{"compound": "HfCoPdGa", "space_group": "F-43m", "method": "r²SCAN", "plasma frequency [eV]": 3.57, "rms Fermi velocity [×10⁵ m/s]": 4.77, "resistivity times mean free path [×10⁻¹⁶ Ω m²]": 18.8}
{"compound": "Au4MgSc2Y", "space_group": "No. 166", "method": "r²SCAN", "plasma frequency [eV]": 3.73, "rms Fermi velocity [×10⁵ m/s]": 5.01, "resistivity times mean free path [×10⁻¹⁶ Ω m²]": 19.1, "lowest plasma frequency [eV]": 3.60, "highest plasma frequency [eV]": 3.98, "resistivity times mean free path along best axis [×10⁻¹⁶ Ω m²]": 17.1}
{"compound": "Se5SnY5", "space_group": "No. 12", "method": "r2SCAN+rVV10", "plasma frequency [eV]": 2.68, "rms Fermi velocity [×10⁵ m/s]": 6.12, "resistivity times mean free path [×10⁻¹⁶ Ω m²]": 42.8, "lowest plasma frequency [eV]": 2.37, "highest plasma frequency [eV]": 3.12, "resistivity times mean free path along best axis [×10⁻¹⁶ Ω m²]": 32.6}
{"compound": "AuBa4Sn", "space_group": "No. 15", "method": "r²SCAN", "plasma frequency [eV]": 1.34, "rms Fermi velocity [×10⁵ m/s]": 2.10, "resistivity times mean free path [×10⁻¹⁶ Ω m²]": 66.1, "lowest plasma frequency [eV]": 0.84, "highest plasma frequency [eV]": 1.69, "resistivity times mean free path along best axis [×10⁻¹⁶ Ω m²]": 46.0}
{"compound": "Al4Ca2Ge2Ni", "space_group": "No. 139", "method": "r²SCAN", "plasma frequency [eV]": 2.19, "rms Fermi velocity [×10⁵ m/s]": 3.15, "resistivity times mean free path [×10⁻¹⁶ Ω m²]": 39.3, "lowest plasma frequency [eV]": 1.48, "highest plasma frequency [eV]": 2.48, "resistivity times mean free path along best axis [×10⁻¹⁶ Ω m²]": 33.4}
{"compound": "C4La3Ru", "space_group": "No. 12", "method": "r²SCAN", "plasma frequency [eV]": 2.68, "rms Fermi velocity [×10⁵ m/s]": 3.36, "resistivity times mean free path [×10⁻¹⁶ Ω m²]": 24.9, "lowest plasma frequency [eV]": 2.07, "highest plasma frequency [eV]": 3.31, "resistivity times mean free path along best axis [×10⁻¹⁶ Ω m²]": 16.7}
{"compound": "In5Ga2Sn", "space_group": "P-1", "method": "r²SCAN", "plasma frequency [eV]": 7.62, "rms Fermi velocity [×10⁵ m/s]": 11.7, "resistivity times mean free path [×10⁻¹⁶ Ω m²]": 10.4, "lowest plasma frequency [eV]": 7.04, "highest plasma frequency [eV]": 7.97, "resistivity times mean free path along best axis [×10⁻¹⁶ Ω m²]": 9.57}
{"compound": "C5NbTi5", "space_group": "No. 12", "method": "r²SCAN", "plasma frequency [eV]": 3.26, "rms Fermi velocity [×10⁵ m/s]": 3.69, "resistivity times mean free path [×10⁻¹⁶ Ω m²]": 18.4, "lowest plasma frequency [eV]": 3.11, "highest plasma frequency [eV]": 3.48, "resistivity times mean free path along best axis [×10⁻¹⁶ Ω m²]": 16.4}
{"compound": "IrRu3V", "space_group": "No. 11", "method": "r²SCAN", "plasma frequency [eV]": 4.02, "rms Fermi velocity [×10⁵ m/s]": 3.25, "resistivity times mean free path [×10⁻¹⁶ Ω m²]": 11.0, "lowest plasma frequency [eV]": 3.43, "highest plasma frequency [eV]": 4.76, "resistivity times mean free path along best axis [×10⁻¹⁶ Ω m²]": 8.08}
{"compound": "GeSe5Y6", "space_group": "No. 12", "method": "r²SCAN", "plasma frequency [eV]": 4.39, "rms Fermi velocity [×10⁵ m/s]": 6.72, "resistivity times mean free path [×10⁻¹⁶ Ω m²]": 18.1, "lowest plasma frequency [eV]": 4.17, "highest plasma frequency [eV]": 4.51, "resistivity times mean free path along best axis [×10⁻¹⁶ Ω m²]": 17.2}
{"compound": "AgAl4RhY2", "space_group": "No. 38", "method": "r²SCAN", "plasma frequency [eV]": 3.57, "rms Fermi velocity [×10⁵ m/s]": 4.82, "resistivity times mean free path [×10⁻¹⁶ Ω m²]": 20.1, "lowest plasma frequency [eV]": 2.54, "highest plasma frequency [eV]": 4.60, "resistivity times mean free path along best axis [×10⁻¹⁶ Ω m²]": 12.7}
{"compound": "Au4BiGe3La2", "space_group": "No. 115", "method": "r²SCAN", "plasma frequency [eV]": 3.37, "rms Fermi velocity [×10⁵ m/s]": 5.25, "resistivity times mean free path [×10⁻¹⁶ Ω m²]": 24.9, "lowest plasma frequency [eV]": 2.45, "highest plasma frequency [eV]": 3.75, "resistivity times mean free path along best axis [×10⁻¹⁶ Ω m²]": 20.5}
{"compound": "La8Ti", "space_group": "No. 139", "method": "r²SCAN", "plasma frequency [eV]": 3.05, "rms Fermi velocity [×10⁵ m/s]": 3.10, "resistivity times mean free path [×10⁻¹⁶ Ω m²]": 17.9, "lowest plasma frequency [eV]": 2.88, "highest plasma frequency [eV]": 3.36, "resistivity times mean free path along best axis [×10⁻¹⁶ Ω m²]": 14.2}
{"compound": "Ba2Mg3Si4", "space_group": "C2/m", "method": "r²SCAN", "plasma frequency [eV]": 1.44, "rms Fermi velocity [×10⁵ m/s]": 3.47, "resistivity times mean free path [×10⁻¹⁶ Ω m²]": 89.0, "lowest plasma frequency [eV]": 1.29, "highest plasma frequency [eV]": 1.58, "resistivity times mean free path along best axis [×10⁻¹⁶ Ω m²]": 78.1}
{"compound": "Mg9Pd2Sr", "space_group": "No. 141", "method": "r²SCAN", "plasma frequency [eV]": 3.92, "rms Fermi velocity [×10⁵ m/s]": 4.68, "resistivity times mean free path [×10⁻¹⁶ Ω m²]": 16.3, "lowest plasma frequency [eV]": 3.54, "highest plasma frequency [eV]": 4.10, "resistivity times mean free path along best axis [×10⁻¹⁶ Ω m²]": 15.1}
{"compound": "Ca2CrPt4Ge3", "space_group": "P-4m2", "method": "r²SCAN", "plasma frequency [eV]": 2.58, "rms Fermi velocity [×10⁵ m/s]": 3.09, "resistivity times mean free path [×10⁻¹⁶ Ω m²]": 25.4, "lowest plasma frequency [eV]": 1.03, "highest plasma frequency [eV]": 3.08, "resistivity times mean free path along best axis [×10⁻¹⁶ Ω m²]": 18.1}
{"compound": "CeOTe2V", "space_group": "No. 12", "method": "r²SCAN", "plasma frequency [eV]": 1.25, "rms Fermi velocity [×10⁵ m/s]": 1.47, "resistivity times mean free path [×10⁻¹⁶ Ω m²]": 59.4, "lowest plasma frequency [eV]": 0.67, "highest plasma frequency [eV]": 1.60, "resistivity times mean free path along best axis [×10⁻¹⁶ Ω m²]": 36.7}
{"compound": "HfTi4Ir5", "space_group": "P4/mmm", "method": "r²SCAN", "plasma frequency [eV]": 4.65, "rms Fermi velocity [×10⁵ m/s]": 4.24, "resistivity times mean free path [×10⁻¹⁶ Ω m²]": 10.7, "lowest plasma frequency [eV]": 4.57, "highest plasma frequency [eV]": 4.80, "resistivity times mean free path along best axis [×10⁻¹⁶ Ω m²]": 10.5}
{"compound": "LaNiRh", "space_group": "P-6m2", "method": "r²SCAN", "plasma frequency [eV]": 2.10, "rms Fermi velocity [×10⁵ m/s]": 4.18, "resistivity times mean free path [×10⁻¹⁶ Ω m²]": 49.5, "lowest plasma frequency [eV]": 2.00, "highest plasma frequency [eV]": 2.28, "resistivity times mean free path along best axis [×10⁻¹⁶ Ω m²]": 49.0}
{"compound": "As2SeSn6Te3", "space_group": "No. 12", "method": "r2SCAN+rVV10", "plasma frequency [eV]": 4.16, "rms Fermi velocity [×10⁵ m/s]": 6.48, "resistivity times mean free path [×10⁻¹⁶ Ω m²]": 20.1, "lowest plasma frequency [eV]": 3.90, "highest plasma frequency [eV]": 4.30, "resistivity times mean free path along best axis [×10⁻¹⁶ Ω m²]": 18.5}
{"compound": "NbSe3", "space_group": "No. 11", "method": "r2SCAN+rVV10", "plasma frequency [eV]": 4.57, "rms Fermi velocity [×10⁵ m/s]": 7.56, "resistivity times mean free path [×10⁻¹⁶ Ω m²]": 20.6, "lowest plasma frequency [eV]": 1.55, "highest plasma frequency [eV]": 7.10, "resistivity times mean free path along best axis [×10⁻¹⁶ Ω m²]": 10.7}
{"compound": "GaMg7", "space_group": "No. 187", "method": "r²SCAN", "plasma frequency [eV]": 5.85, "rms Fermi velocity [×10⁵ m/s]": 8.88, "resistivity times mean free path [×10⁻¹⁶ Ω m²]": 13.4, "lowest plasma frequency [eV]": 5.80, "highest plasma frequency [eV]": 5.95, "resistivity times mean free path along best axis [×10⁻¹⁶ Ω m²]": 13.1}
{"compound": "SmZn3", "space_group": "No. 62", "method": "r²SCAN", "plasma frequency [eV]": 3.42, "rms Fermi velocity [×10⁵ m/s]": 4.21, "resistivity times mean free path [×10⁻¹⁶ Ω m²]": 18.7, "lowest plasma frequency [eV]": 3.27, "highest plasma frequency [eV]": 3.54, "resistivity times mean free path along best axis [×10⁻¹⁶ Ω m²]": 16.7}
{"compound": "MoTa3", "space_group": "No. 11", "method": "r²SCAN", "plasma frequency [eV]": 5.51, "rms Fermi velocity [×10⁵ m/s]": 4.80, "resistivity times mean free path [×10⁻¹⁶ Ω m²]": 8.48, "lowest plasma frequency [eV]": 5.19, "highest plasma frequency [eV]": 5.86, "resistivity times mean free path along best axis [×10⁻¹⁶ Ω m²]": 7.53}